- MgNb3 intermetallic in Fm-3m, #225: DFT (PBEsol) density 7.042 g/cc, average nearest-neighbor distance 2.852 Å, lattice parameter a 6.587 Å, shortest Nb–X distance (X any atom) 2.852 Å
- lutetium lead oxide (Lu2Pb2O7) in C2/m, #12: r2SCAN+rVV10 V/N 16 A^3/atom
- copper oxide (CuO) in P42/mmc, #131, +2.4% uniaxial strain along [001]: DFT (PBE) mean transverse strain ε_trans -1.029 %
- MoNb5C3P3 in P3m1, #156: PET-MAD-S 1.6 (machine-learned potential) lowest zone-centre optic mode frequency (negative when imaginary) 70.02 cm-1
- lanthanum iron aluminum oxide (LaFeAl2O6) in P4/mmm, #123: DFT (PBE) (remark: doubtful) density of states N(E) averaged over approximately EF ± 0.2 eV 0.153 states/eV per atom, spin polarisation near the Fermi level -82.78 %
- bismuth antimonide (BiSb) in R3m, #160: PET-OMat-S (machine-learned potential) (remark: without LO-TO splitting) maximum zone-center phonon frequency (no LO-TO splitting) 144 cm-1
- Zr4S4Te3Se, sheet, on the lattice of Sn4S4Te3Se: DFT (PBEsol) (remark: doubtful: the gap is so narrow that the bands may be crossed or inverted) calculated direct band gap 0.088 eV
- lithium manganese nitride (Li2MnN2) in P-3m1, #164, -0.75% uniaxial strain along [1-100]: HSE06 hybrid DFT magnetization M 0.6 μ_B/atom